splitting of adsorbed Ta(NH$_{2}$)Cl$_{2}$ into adsorbed Ta(NH)Cl$_{2}$ and one hydrogen adatom on the nitrogen-terminated (10$\bar{1}$1) plane of epsilon-phase TaN
functional: rev-vdW-DF2
remark: this method puts whole depositions too far uphill
reaction energy with each species adsorbed separately: -1.39 eV